DFT results

FeSi$_2$ (Cmce), substitutional chlorine impurity at the iron site (ClFe) (site 2 of 2), 1 out of 16 | PBEsol+U (remark: doubtful: the moment doesn't fit the electron count, so bands are partly filled on this k-mesh) | net μ$_{spin}$ per cell 16.63 μ_B | maximum spin magnetic moment on a single atom 1.991 μ_B
Y$_6$CoCu$_5$ (Immm), (001) surface plane, film thickness 14.4 Å | HSE12 | electronic density of states near the Fermi level (within about 0.2 eV) 0.509 states/eV per atom